formula  symmetry  functional  remark  ΔH_mix relative to TeAsI (P21/m) and TeSbI (P21/m) [meV/atom]
Te₄Sb₃AsI₄  No. 8  LDA  doubtful: it includes the strain energy of another functional's geometry  6.404